First-principles data

2H-tantalum diselenide, wavelength: 775, thickness: 10 / r2SCAN / contrast of the reflectance between polarisations at 775 nm 5 points